Simulation summary

Formula; Space group; Functional; Result
AgCs4IBr2; #10; r2SCAN+rVV10; "field gradient Vzz (Ag) 0.56 ×10²¹ V/m²; field gradient's asymmetry (Ag) 0.18; field gradient Vzz (I) 1.32 ×10²¹ V/m²; field gradient's asymmetry (I) 0.46; quadrupole coupling size (I) 22.0 MHz; highest NQR line (I) 6.34 MHz"
Ag5PtY6; #65; r²SCAN; "interband ε2 (3 eV) 5.1; interband ε2 (5 eV) 6.7"
Ba2SrUO6; Fm-3m; HSE; calculated band gap 4.23 eV
Au2PtHf; #59; r²SCAN; "nearest neighbours (Au–Au) 2.79 Å; nearest neighbours (Hf–Pt) 2.79 Å"
In2Zr4CO; #164; r²SCAN; "colour CIELAB (L*) 78; colour CIELAB (a*) -3; colour CIELAB (b*) 1; colour CIELAB (C*) 3"
FeAl2Cl8; C2/m; r2SCAN+U+rVV10; "electron density of states mass 24 m_e; effective density of conduction states at 300 K 2.9e+21 per cm³; distance to the next conduction band of its spin 0.16 eV; hole density of states mass 21 m_e; effective density of valence states at 300 K 2.3e+21 per cm³; distance to the next valence band of its spin 0.35 eV"
Fe3Mo2B2; #65; r²SCAN; "interband ε2 (3 eV) 19; interband ε2 (5 eV) 10"
NbGa3; I4/mmm; r²SCAN; "absorption of a small sphere in water (400 to 700 nm) 5.2 μm²/μm³; absorption of a small sphere in water (700 to 1350 nm) 1.5 μm²/μm³"
U2LaRb3Te6; #12; r2SCAN+rVV10 shifted to the HSE06 gap; "refractive index at 589 nm (at 21° from b) 2.34; refractive index at 589 nm (at 39° from c) 2.38; refractive index at 589 nm (at 31° from a) 2.50"
RbKH2Cl4; I422; r2SCAN shifted to the HSE06 gap; "refractive index at long wavelengths 1.61; electronic permittivity 2.58; refractive index at 589 nm 1.62; birefringence at long wavelengths 0.109; birefringence at 589 nm 0.117; Abbe number 47"
ZnRhY3; #69; r²SCAN; "field gradient Vzz (Rh) -5.34 ×10²¹ V/m²; field gradient's asymmetry (Rh) 0.95; field gradient Vzz (Zn) -0.56 ×10²¹ V/m²; field gradient's asymmetry (Zn) 0.73; quadrupole coupling size (Zn) 1.65 MHz; highest NQR line (Zn) 0.456 MHz"
Au3Pd3Sc2; #155; r²SCAN; "permittivity at 633 nm (ε1) 5.2; permittivity at 633 nm (ε2) 22"
DyLa2Tl3Se6; #12; r2SCAN+rVV10; "nearest neighbours (Dy–Se) 2.88 Å; nearest neighbours (La–Se) 3.00 Å; nearest neighbours (Tl–Se) 3.29 Å"
CoBa2F6; #12; HSE; sizes of the largest moments within atomic spheres (Co) 2.62 μB
CsMoO2(NO3)3; C2; r²SCAN; "energy above hull 0.0 meV/atom; cohesive energy 4.18 eV/atom; density 2.97 g/cm³"
NaUO3Cl; P21/m; r2SCAN + SOC; "valence spin splitting 0.00 meV; valence spin splitting coefficient α 0.00 eV Å; conduction spin splitting 0.00 meV; conduction spin splitting coefficient α 0.00 eV Å"
In3PtLa3Ge2; #189; r²SCAN; "wavelength (dip in reflectance) 530 nm; reflectance (dip in reflectance) 50 %"
IrCoMn2; #119; r²SCAN; "site moments (Co) 1.89 μB; site moments (Ir) 0.34 μB"
ZrBiSr2O6; #14; r²SCAN; "states at the Fermi level per eV per atom of its element (Sr 4d) 0.013; states at the Fermi level per eV per atom of its element (Bi 6s) 0.68; states at the Fermi level per eV per atom of its element (Bi 6p) 0.011; states at the Fermi level per eV per atom of its element (Zr 4d) 0.13; states at the Fermi level per eV per atom of its element (O 2p) 0.29"
Bi3Sr4Ba2F2; #139; r2SCAN+rVV10; site moments (Ba) 0.06 μB
CoCrV; #129; r²SCAN; "quadrupole coupling size (Cr) 0.853 MHz; highest NQR line (Cr) 0.426 MHz; field gradient Vzz (Co) -2.13 ×10²¹ V/m²; field gradient's asymmetry (Co) 0.00; quadrupole coupling size (Co) 21.6 MHz; highest NQR line (Co) 4.62 MHz"
SnPdSr2O6; #14; r²SCAN; "hole mass (at 10° from a) 2.3 m_e; hole mass (along b) 2.4 m_e; hole mass (at 10° from the normal to the ab plane) 3.0 m_e"
GaPd2Sc4; #166; r²SCAN; "electrons per atom (filled shells, Ga 4p) 2.8; band centre from the Fermi level (filled shells, Ga 4p) -2.42 eV"
Sc4AuSnN2; P-6m2; r²SCAN; formation energy -1.37 eV/atom
SiAsH; #6; r2SCAN+rVV10; mean electron effective mass 0.24 m_e
Ga2In2Sr; #139; r²SCAN; density 5.95 g/cm³
Co2RhIr3; R-3m; r²SCAN; "plasma frequency 4.79 eV; rms Fermi velocity 3.18 ×10⁵ m/s; resistivity times mean free path 7.83 ×10⁻¹⁶ Ω m²; lowest plasma frequency 2.96 eV; highest plasma frequency 5.48 eV; resistivity times mean free path along best axis 6.41 ×10⁻¹⁶ Ω m²"
Zr3PdAl3Si2; P-62m; r²SCAN; "field gradient Vzz (Zr) -2.18 ×10²¹ V/m²; field gradient's asymmetry (Zr) 0.73; quadrupole coupling size (Zr) 9.30 MHz; highest NQR line (Zr) 2.57 MHz; field gradient Vzz (Pd) -1.78 ×10²¹ V/m²; field gradient's asymmetry (Pd) 0.00"
AlMn3Zr2; #194; r²SCAN; "mean Bader basin volume (Zr) 16.4 Å³; mean Bader basin volume (Mn) 17.6 Å³; mean Bader basin volume (Al) 15.7 Å³"
Bi3La8As3; #5; r2SCAN+rVV10; states at the Fermi level 0.80 per eV per atom
Ga2NaCsI8; #148; r2SCAN+rVV10; formation energy -0.96 eV/atom
VCrCo2; P4/mmm; r²SCAN; "resistivity times mean free path along worst axis 10.7 ×10⁻¹⁶ Ω m²; spin polarisation of current 53 %"